Simulation summary

[PBE] PbSnTe2(010) slab (C2/m), slab thickness = 11.5 Å: ⟨d_NN⟩ = 3.103 angstrom, film thickness measured between the outermost atomic centers = 9.167 angstrom, minimum nearest-neighbour distance = 3.031 angstrom
[r2SCAN] PdSe2 (Pa-3), Sb-on-Se substitution (Sb_Se), 1 out of 16: near-Fermi-level density of states (DOS, window half-width ≈ 0.4 eV) = 0.533 states/eV per atom
[PBEsol] NiTe, (10-10)-oriented film, ca. 10 Å thick, outermost tellurium exchanged for selenium: near-Fermi-level density of states (DOS, window half-width ≈ 0.2 eV) = 0.620 states/eV per atom
[RPBE] CeCo2Si2 (I4/mmm): near-Fermi-level density of states (DOS, window half-width ≈ 0.4 eV) = 1.326 states/eV per atom
[LDA] InAl2P3 (I-4m2): computed largest gap near E_F = 1.419 eV, computed electronic gap between occupied and empty levels = 1.419 eV
[PBE] MnP-type PdSi (Pnma), (100) surface, 13.9 Å film: near-Fermi-level density of states (DOS, window half-width ≈ 0.2 eV) = 0.382 states/eV per atom
[PBEsol] D019 YAl3(0001) slab (P63/mmc), slab thickness = 4.6 Å: near-Fermi-level density of states (DOS, window half-width ≈ 0.2 eV) = 0.389 states/eV per atom
[PBEsol] diamond cubic Si (Fd-3m), (111) surface, 18.8 Å film, hydrogen-capped: E_vac − E_VBM = 4.68 eV
[LDA] SnSc2Te4 (R-3m), neutral Sc on the Sn site (Sc_Sn), supercell size: 28 atoms (remark: doubtful: the moment doesn't fit the electron count, so bands are partly filled on this k-mesh): net spin magnetization integrated over the cell = 0.507 Bohr magnetons, maximum local spin moment = 0.235 Bohr magnetons
[PBE+D3(BJ)] TaNbS4 (Cm), sheet, 1 layer: electron work function = 5.97 eV
[PBE+D2] InGa3NAs3 (Pmm2): computed bandgap = 0.00 eV
[LDA] ScInN2(11-20) slab (R-3m), slab thickness = 4.9 Å: electron work function = 4.51 eV
[PBE+D3(BJ)] Bi6TeSe5 (P3m1): a-axis lattice constant = 4.254 angstrom, lattice constant c = 22.76 angstrom
[r2SCAN] LaTaN2O (Fmmm), C-on-N substitution (C_N) (6-fold site), 1 out of 12 (remark: doubtful: the moment doesn't fit the electron count, so bands are partly filled on this k-mesh): net spin magnetization integrated over the cell = 0.875 Bohr magnetons, maximum local spin moment = 0.253 Bohr magnetons
[PBEsol] WN (P3m1), neutral W-site vacancy (V_W), N-rich limit, 36-atom supercell: formation energy E_f = 1.87 eV
[PBE0] TiSiN2O (Cc): computed largest gap near E_F = 4.565 eV, computed electronic gap between occupied and empty levels = 4.565 eV
[PBEsol] Ni2Al5(100) slab (C2/m), slab thickness = 8.9 Å: near-Fermi-level density of states (DOS, window half-width ≈ 0.2 eV) = 0.352 states/eV per atom
[PBEsol] Ni2TlSe2(101) slab (I4/mmm), slab thickness = 7.3 Å: ⟨d_NN⟩ = 2.358 angstrom, film thickness measured between the outermost atomic centers = 6.388 angstrom, minimum nearest-neighbour distance = 2.213 angstrom
[PBE+D3(BJ)] antifluorite Rb2Se (Fm-3m): E_form = -1.09 eV/atom
[PBE0] ScAl2N3 (P63mc): computed largest gap near E_F = 5.238 eV, computed electronic gap between occupied and empty levels = 5.238 eV
[PBEsol] Nb2SiC (P4/mmm): near-Fermi-level density of states (DOS, window half-width ≈ 0.4 eV) = 0.521 states/eV per atom
[PBE+D3] CaMg2Sb2(10-11) slab (P-3m1), slab thickness = 17.7 Å: computed bandgap = 0.88 eV
[PBE] Al5InN6 (C2/m): average distance between Al and its 6 nearest neighbours = 2.079 angstrom
[HSE06@PBE] RbBr(110) slab (Pm-3m), slab thickness = 22.4 Å: computed minimum direct band gap = 4.998 eV [expt.: bulk RbBr (NaCl structure, Fm-3m): band gap = 7.51 eV]